CuPt-ordered In2SbAs (R3m), +2.4% biaxial strain in the (0001) plane, other dimensions held; PET-OMat-S (machine-learned potential); energy relative to the unstrained cell: 11.75 meV/atom; mean in-plane stress, positive in tension: 2.190 GPa
WMoSe2Te2 (P-6m2, No. 187), biaxially strained by -1.2% in the (0001) plane; LDA; volume: 21.1 Å³ per atom
CdZnSn2O6 (R3), +1% biaxial strain in the (0001) plane, other dimensions held; PBE0@PBE; calculated band gap: 3.48 eV
Ir2ZnSi2 (P-3m1, No. 164), biaxially strained by +1% in the (0001) plane; PET-MAD-S 1.6 (machine-learned potential); volume: 14.7 Å³ per atom
TiNbS4 (Cmmm, No. 65); MACE-MPA-0 (machine-learned potential); shear modulus (Hill average): 37.77 GPa; Young's modulus (Hill average): 97.69 GPa; Poisson's ratio (Hill average): 0.293; longitudinal speed of sound in a polycrystal: 5.902 km/s; transverse speed of sound in a polycrystal: 3.192 km/s; elastic Debye temperature: 390.2 K
Ba3HfTi2O9 (Cm), -2.25% biaxial strain in the (001) plane; MACE-MPA-0 (machine-learned potential); energy relative to the unstrained cell: 12.73 meV/atom; mean in-plane stress, positive in tension: -6.618 GPa
TiPS3 (R-3, No. 148), biaxially strained by +2% in the (0001) plane; PBE+D3(BJ); volume: 18.5 Å³ per atom
NbTaN2 (P-6m2, No. 187); MS2; formation energy: -1.24 eV per atom